Crystal; Symmetry; Method; Interband ε2 (3 eV); Interband ε2 (5 eV)
LuPtIn; P6̄2m, hexagonal; r2SCAN meta-GGA; 12; 8.2
Y3Rh7Si4; C2/m; r2SCAN meta-GGA; 13; 6.7